We ran r²SCAN+rVV10 on rescaled r²SCAN geometries on an interstitial Br atom in molybdenum mononitride (Pnma) (another low site, Br takes a site of N and pushes that atom out, Br next to 6 Mo and 9 N, host N displaced off the lattice sites, 0.12 Å from the nearest ideal N site) (remark: not checked against measurements; the small cell strains the interstitial, raising its energy) and found that its relative energy (above r2SCAN's most stable site, which has Br next to 6 Mo and 8 N, host N displaced off the lattice sites; without zero-point energy) is 0.19 eV.
When an In atom (bonded to 6 O; 3.96 Å from the defect) at interstitial H (charge +1; as a hydroxyl; nearest metals In at 2.6 Å, In at 2.6 Å, In at 2.6 Å, In at 2.7 Å and In at 2.8 Å) in In2O3 with an amorphous structure is calculated with HSE06 on r²SCAN geometries (remark: such values missed their lab check, which had only other elements; a learned potential made the glass), the quadrupole coupling C_Q of ¹¹⁵In is 187 MHz.